Calculated properties

* FeRuSrGe2 in I-4m2, no. 119, (100) surface, 6.1 Å slab: HSE06 work function 3.46 eV
* W4Te3S5 in Pm, no. 6: MS-PBEl density of states within about 0.4 eV of the Fermi level 0.244 states/eV per atom
* TlKCl2 in R-3m, no. 166, Cl_i^×, supercell of 28 atoms: HSE06 calculated widest gap near the Fermi level 4.254 eV, calculated gap between filled and empty levels 0.000 eV, net spin moment of the cell 1 μB, largest spin moment on one atom 0.162 μB
* Ti5Mn4Cu in P4/mmm, (110) surface, 4.2 Å film: PBEsol magnetic moment 0.41 μB/atom
* TaSi2 in P3212, no. 153, Ni_Ta, 1 out of 9: HSE06 substitution energy 2.63 eV
* InCdSbSe, slab cut parallel to the (11-20) plane, slab thickness of about 9 Å, surface indexed in the ordered cell: PBEsol electron affinity 4.00 eV
* Cu6Ni4RuCo in Cm, no. 8: PBEsol formation energy 0.08 eV/atom
* Ag2Zn8Ga in C2/m, (001) surface, 19.0 Å film: r2SCAN calculated band gap 0.00 eV